Computed values

Calculations on trigonal Mn2MgBaO6 [P-31m] (temperature: 300) with Boltzmann equation in the hybrid HSE06 yield an average frequency-normalised phonon broadening at 300 K at the HSE06 level of 1.0 % and a coherence fraction κC/κL at 300 K (HSE06, BTE) of 3.65 %.
With Boltzmann equation in the hybrid HSE06, we obtain for B2O3 [Fdd2] (temperature: 300) an average frequency-normalised phonon broadening at 300 K at the HSE06 level of 29.3 %.
Calculations on orthorhombic V2O3F [Pmma] (temperature: 300) with Boltzmann equation in the hybrid HSE06 yield an average frequency-normalised phonon broadening at 300 K at the HSE06 level of 1.1 % and a coherence fraction κC/κL at 300 K (HSE06, BTE) of 1.94 %.
Calculations on orthorhombic Sn2Ge3PI [Fdd2] (temperature: 300) with Boltzmann equation in the hybrid HSE06 yield an average frequency-normalised phonon broadening at 300 K at the HSE06 level of 2.3 % and a coherence fraction κC/κL at 300 K (HSE06, BTE) of 11.33 %.
Calculations on VS [P63/mmc] with Boltzmann equation in the hybrid HSE06 yield an average frequency-normalised phonon broadening at 300 K at the HSE06 level of 0.7 %.
Calculations on orthorhombic Gd2SbO2 [Cmce] (temperature: 300) with Boltzmann equation in the hybrid HSE06 yield an average frequency-normalised phonon broadening at 300 K at the HSE06 level of 1.3 % and a coherence fraction κC/κL at 300 K (HSE06, BTE) of 6.31 %.
With Boltzmann equation in the hybrid HSE06, we obtain for monoclinic WCuBa2O6 [C2/m] (temperature: 300) an average frequency-normalised phonon broadening at 300 K at the HSE06 level of 4.1 % and a coherence fraction κC/κL at 300 K (HSE06, BTE) of 25.97 %.